At the r2SCAN meta-GGA level, Si_Al at the Σ5 (310)[001] STGB in L1₂ Al3Sc (substituting for Al 1.8 Å from the boundary plane, one solute atom per 1.06 nm²) (remark: not checked against measurements) shows a segregation energy from a substitutional site in bulk Al3Sc (negative if bound) of -0.52 eV.

At the DFT (PBEsol) level, P substituting for Sc at the coincidence interface of Al3Sc(111) with N-terminated WC-type TaN(0001) (one solute atom per 0.87 nm², matched at 1:4 surface cells, rotated by 0°, TaN strained by -1.6% and -1.6%) (remark: not checked against measurements; an idealized interface, with no sites tried inside the TaN) shows a segregation energy from a substitutional site in bulk Al3Sc (negative if bound) (most stable site) of -0.72 eV.

According to r2SCAN meta-GGA, S-for-Al substitution at the CSL interface of Al3Sc(111) and Ti-terminated TiN(111) (substituting for Al 3.6 Å from the interface plane, one solute atom per 0.87 nm², matched at 1:4 surface cells, rotated by 0°, TiN strained by -3.4% and -3.4%) (remark: not checked against measurements; an idealized interface, with no sites tried inside the TiN) has a segregation energy from a substitutional site in bulk Al3Sc (negative if bound) of -0.27 eV.

At the r2SCAN meta-GGA level, the S-for-Al substitution at the coincidence-type interphase boundary between (111)-oriented Al3Sc and (0001)-oriented Ru (one solute atom per 0.87 nm², matched at 3:13 surface cells, rotated by 16.1°, Ru strained by 2.7% and 2.7%) (remark: not checked against measurements; an idealized interface, with no sites tried inside the Ru; the two sides sheared, so it depends on the coverage) shows a segregation energy from a substitutional site in bulk Al3Sc (negative if bound) (most stable site) of -1.03 eV.

At the r2SCAN meta-GGA level, Cu substituting for Al at the coincidence interface of Al3Sc(111) with O-terminated α-quartz SiO2(0001) (substituting for Al 0.9 Å from the interface plane, one solute atom per 0.87 nm², matched at 3:4 surface cells, rotated by 30°, SiO2 strained by 1.7% and 1.7%) (remark: not checked against measurements; an idealized interface, with no sites tried inside the SiO2; the partner has distorted; a lower structure may exist) shows a segregation energy from a substitutional site in bulk Al3Sc (negative if bound) of -0.14 eV.

At the r2SCAN meta-GGA level, the Al-for-Sc substitution at the coincidence-type interphase boundary between (111)-oriented Al3Sc and (0001)-oriented Ti (substituting for Sc 1.3 Å from the interface plane, one antisite atom per 0.87 nm², matched at 1:4 surface cells, rotated by 0°, Ti strained by -1.6% and -1.6%) (remark: not checked against measurements; an idealized interface, with no sites tried inside the Ti) shows a segregation energy from a substitutional site in bulk Al3Sc (negative if bound) of -1.60 eV.

At the r2SCAN meta-GGA level, S substituting for Sc at the metastable form of the coincidence interface of Al3Sc(111) with N-terminated wurtzite AlN(000-1) (substituting on the most open Sc site, one solute atom per 1.16 nm², matched at 4:13 surface cells, rotated by 13.9°, AlN strained by 3.2% and 3.2%) (remark: not checked against measurements; an idealized interface, with no sites tried inside the AlN; the clean interface may be only metastable; the solute relaxes over 1 Å off that site) shows a segregation energy from a substitutional site in bulk Al3Sc (negative if bound) of -2.68 eV.

According to RPBE, S substituting for Sc at the coincidence interface of Al3Sc(111) with Si-terminated 3C-SiC(111) (one solute atom per 1.16 nm², matched at 4:13 surface cells, rotated by 13.9°, SiC strained by 4.1% and 4.1%) (remark: not checked against measurements; an idealized interface, with no sites tried inside the SiC) has a segregation energy from a substitutional site in bulk Al3Sc (negative if bound) (most stable site) of -2.05 eV.

According to r2SCAN+rVV10, P substituting for Sc at the coincidence interface of Al3Sc(111) with two sheets of graphene (substituting on the most open Sc site, one solute atom per 0.87 nm², matched at 3:16 surface cells, rotated by 30°, graphene strained by 1.8% and 1.8%) (remark: not checked against measurements; an idealized interface, with no sites tried inside the graphene; the solute relaxes over 1 Å off that site) has a segregation energy from a substitutional site in bulk Al3Sc (negative if bound) of -2.02 eV.